First-principles data

DFT-r2SCAN gives Ga2PtMgSr (Imm2) a DOS within ~0.2 eV of EF of 0.509 states/eV per atom.